compound, space group, case, functional, volume per atom [Å^3/atom]
SrCaPt4Sb4, P4mm, +3% biaxial strain in the (001) plane, GGA-PBEsol, 23.1